DFT results

Compound & Space group & Case & Method & Distance from the C atom to its nearest neighbour, Se (charge -1) [Å] & Displacement of the C atom from the lattice site (charge -1) [Å] & Distance from the C atom to its nearest neighbour, Se (charge -2) [Å] & Displacement of the C atom from the lattice site (charge -2) [Å] \\
\hline
MgZnSe2 & P-4m2 & C on Zn's site, an ordered alloy & DD-RSH-CAM & 1.98 & 1.67 & 1.87 & 1.99 \\